First-principles data

| Compound | Space group | Theory | DOS within ~0.2 eV of E$_F$ [states/eV per atom] |
|---|---|---|---|
| WNb$_2$ | P$\bar{1}$, #2 | GGA-PBEsol | 0.932 |